DFT results

With r2SCAN+D3(BJ)-ATM, we obtain for InGaScAsS3 [Cm] a calculated energy gap of 1.1 eV.